First-principles data

| Compound | Symmetry | System | Method | Remark | Result |
|---|---|---|---|---|---|
| 6-cation-layer free-standing (10-10) slab of hexagonal wurtzite ZnO (P63mc) | - | 2×1 supercell, 2 HCl adsorbed on each surface per 34 Å² cell | r²SCAN+rVV10 | not checked against measurements | mean cation Bader charge Q_B in cation layer 1 from the surface, averaged over the upper and lower faces 1.27 e; mean cation Bader charge Q_B in cation layer 2 from the surface, averaged over the upper and lower faces 1.27 e; mean cation Bader charge Q_B in cation layer 3 from the surface, averaged over the upper and lower faces 1.27 e |
| Σ33 (714)[11-2] symmetric tilt grain boundary in CsCl-type IrAl | - | - | RPBE | not checked against measurements | grain boundary energy 1.338 J/m^2 |
| hydrogen-covered Si(001)-(2×1) surface, apart from the reaction site, with one carbon atom in the nearest equivalent top-layer site that has no bond to the reaction site | - | reaction Cl* + H* → HCl(g) (recombinative desorption) at the two atoms of one dimer (Si-Cl and Si-H), 2.36 nm² slab cell | HSE06-D3(BJ)//r²SCAN+rVV10 with a ωB97M-V cluster correction | not checked against measurements | reaction energy with products at infinite separation 3.10 eV; energy of reaction to the adsorbed products (desorption not included) 2.85 eV; energy required to desorb the gaseous product 0.25 eV |
| cubic TiN | Fm-3m, cubic | substrate-free layer, 1.91 nm thick, parallel to the (100) plane, at 300 K, for charge transport in the [011] direction in a slab of 9 atomic planes | PBEsol on rescaled r²SCAN geometries | not checked against measurements | Sharvin conductance per unit width 29.5 G₀/nm; conductance per unit cross-section in the ballistic limit 1.21 ×10¹⁵ S/m²; ballistic conductance per unit area relative to bulk 0.951; fraction of bulk conductivity at the same constant scattering time 0.914 |
| gas-phase reaction MoOCl4 → MoOCl3 + Cl | - | - | a collision-limit estimate on ωB97M-V//PBE0-D3(BJ) with Lindemann falloff | not checked against measurements | log₁₀ k_ub (s⁻¹), upper bound at T = 300 °C and p(N2) = 100 Pa -0.9 |
| single Cu adatom on monolayer h-BN | - | - | HSE06//r²SCAN+rVV10 | the same calculation in r2SCAN+rVV10 missed its lab check on barriers | E_d (hopping, easiest direction) 0.075 eV |
| C2H2 adsorbed on Rh(111) precovered with 4.0 CH3C per nm² | - | 1.01 nm² cell | rev-vdW-DF2 | - | sum of net atomic Bader charges over the adsorbate -0.35 e; change in surface work function after adsorption -0.17 eV; highest harmonic wavenumber of the adsorbate 3008 cm^-1 |
| a-InGaZnO4 (cooled at 270 K/ps) with interstitial O | - | at a site where it rests at charge 0 as a peroxide ion, with O bonded to Ga at 1.84 Å, Zn at 2.01 Å, and O bonded to In at 2.13 Å | r2SCAN | a learned potential made the glass; not checked against measurements, and a related check on crystals missed; the RPA puts such levels lower in energy; one site in one model | transition level ε(0/2-) measured down from the CBM 0.83 eV |
| H-covered GaN(0001)-2×2 with N adatoms | - | neutral Y atom on Ga's site, 1.05 nm² cell | HSE06-D3(BJ)//r²SCAN+rVV10 | r2SCAN+rVV10 missed its lab check | segregation energy from the fifth atomic layer to the top atomic layer (a covered site) (negative if favourable) 0.48 eV; segregation energy from the fifth atomic layer to the top atomic layer (a site that bears an adatom) (negative if favourable) -1.55 eV; segregation energy, E(atomic layer 3) − E(atomic layer 5) -1.31 eV |
| ferroelectric LiTaO3 | R3c, rhombohedral | Ti incorporated on the Ta sublattice (Ti_Ta) | HSE06 | this charge state isn't settled | nearest-neighbour distance d_NN of Ti (neighbour: O), charge -2 1.93 Å; Ti off-site displacement, q = -2 0.06 Å |
| the gas-phase reaction [Mg(OH)2]2 → 2 Mg(OH)2 | - | - | a collision-limit estimate on ωB97M(2)//PBE0-D3(BJ) | not checked against measurements | log10 of the upper limit to the high-pressure-limit rate constant (s⁻¹) at 200 °C -12.5; log10 of the upper limit to the high-pressure-limit rate constant (s⁻¹) at 300 °C -7.0; log10 of the upper limit to the high-pressure-limit rate constant (s⁻¹) at 400 °C -3.2 |
| the aqueous reaction HCl + Si(OH)3(OGa(OH)2(H2O)) → Si(OH)4 + GaCl(OH)2(H2O) | - | undissociated molecules at 1 mol/L in pure water, no explicit solvent | ωB97M-V/SMD//B3LYP-D4 | checked against only a few measurements | reaction Gibbs energy Δ_rG at 25 °C -53.7 kJ mol⁻¹; Δ_rE (electronic) -45.4 kJ mol⁻¹ |
| H_i near the interface of Al0.25Ga0.75N grown pseudomorphically on GaN(0001) | - | 2.5 Å into the Al0.25Ga0.75N from interface 1, the Ga face, (0001), of GaN against Al0.25Ga0.75N, bonded to 1 Ga + 1 N at charge +1, bonded to 1 Al + 2 Ga at charge -1 | r2SCAN | one site in one model; its depth differs with its charge; the same calculation in HSE06 missed its lab check | U_eff (q = 0) -1.50 eV |
| N dangling bond (backed by two Si) near the interface of nitrided SiO2 on Si0.75Ge0.25(110) strained to Si | - | 0.3 Å into the amorphous SiO2 from interface 2, total charge +1, reaction: N-H → bare N + H in a nearby bond | r2SCAN | one path at one site in one model; the bonds that change differ from those named; a carrier stays in the bands, so the reacting atoms have another charge; not checked against measurements | forward barrier height 3.05 eV |
| AlEt3 adsorbed on Si0.5Ge0.5(100), with OH on each dimer's Si and H on its Ge, on alternate sides of the row | - | coverage 0.82 × 10¹⁴ cm⁻², molecular state | r²SCAN+rVV10 | not checked against measurements; one random arrangement of the alloy; counts from the monomer, though the vapour can be largely dimers; at best metastable, as a reacted form is lower in r2SCAN+rVV10 | adsorption energy, defined as E(adsorbate/surface) − E(surface) − E(free adsorbate) -1.51 eV |
| the reaction cyclo[CH(Si)CHCHCHCH]* → (Cp)* + Si* on Ru/Si-terminated CsCl-type RuSi(110) | - | - | harmonic transition-state theory on rev-vdW-DF2 | this method missed its lab check on barriers | 200 °C forward rate constant, log10(k/s⁻¹) 7.7; 300 °C forward rate constant, log10(k/s⁻¹) 8.7; 400 °C forward rate constant, log10(k/s⁻¹) 9.3; log10 k_b (s⁻¹ per site, unit coverages) at 300 °C 11.0 |
| reaction SbCl2(NCO)⁺(g) → SbCl(NCO)(g) + Cl⁺(g) | - | - | ωB97M-V//ωB97X-D3(BJ) | not checked against measurements | energy of dissociation at 0 K 6.12 eV |
| ionizing collision of an electron with a free GeH2(OH)2 molecule producing GeH(OH)2 + H⁺ + 2e | - | - | PBE0-D3(BJ)//ωB97X-D3(BJ) | not checked against measurements | reaction threshold energy from thermochemistry at 0 K 16.99 eV |
| AlCl2I* → AlClI* + Cl* on Al/Ni-terminated NiAl(110) | - | - | r²SCAN+rVV10//rev-vdW-DF2 | the same calculation in rev-vdW-DF2 missed its lab check; a pose with a barely broken bond is lower | activation barrier relative to the adsorbed reactant 0.50 eV |
| amorphous In-Ga-O with In:Ga = 1:5 | - | O atom (bonded to 1 In and 2 Ga; 3.51 Å from the defect) at interstitial H (charge -1; as a hydroxyl; nearest metals Ga at 2.5 Å, In at 2.6 Å, Ga at 2.7 Å, Ga at 3.0 Å and Ga at 3.1 Å) | LAK on r²SCAN geometries | such values missed their lab check; a learned potential made the glass; metals trap two of the electrons, and in HSE06 such forms are almost never as stable as charge +1 | ¹⁷O QCC (C_Q) 4.36 MHz |
| SbO2⁻ + F dissociation channel of electron attachment to an isolated SbO2F molecule | - | - | PBE0-D3(BJ)//ωB97X-D3(BJ) | not checked against measurements | reaction threshold energy from thermochemistry at 0 K 0.14 eV |
| gaseous IrH3 | - | name: iridium trihydride | r²SCAN-D4//ωB97X-D3(BJ) | not checked against measurements; includes a large, rough spin-orbit shift | ionization energy without geometry relaxation 8.95 eV |
| bare Pt(111) | - | reaction Ru(tmm)(CO)3 → C7H5O3Ru* + H* (by C-H scission; Ru(tmm)(CO)3 = tricarbonyl(trimethylenemethane)ruthenium), 1.07 nm² cell | optB88-vdW//r²SCAN+rVV10 | r2SCAN+rVV10 missed its lab check on barriers; its electronic state is in doubt | TS energy relative to separated reactants -2.21 eV |
| transfer of one hydrogen atom from CH3CH2OH* to the surface, leaving CH3CH2O*, on Ru(0001) initially covered with 1.9 Cp rings/nm² | - | simulation cell of 1.59 nm² in the surface plane | rev-vdW-DF2 | this method missed its lab check on clean surfaces' barriers; any barrier to entering the layer is left out | E_a,app (from the gas-phase reactant) -0.16 eV |